* Y-substituted wurtzite Al₀.₆₇Sc₀.₃₃N (16.7% cation-site substitution), (0001) film, biaxial strain ε = -3%, one quasi-random cation arrangement in an Al₂₄Sc₁₆Y₈N₄₈ cell: GGA-PBEsol (remark: not checked against measurements) open-circuit LA velocity along c, vL^D 7.76 km/s
* wurtzite AlN with O on 6.25% of the anion sites and compensating vacancies on 2.08% of the cation sites, (0001) film at +1% biaxial strain, Al47N45O3 cell: GGA-PBEsol (remark: not checked against measurements) open-circuit LA velocity along c, vL^D 10.35 km/s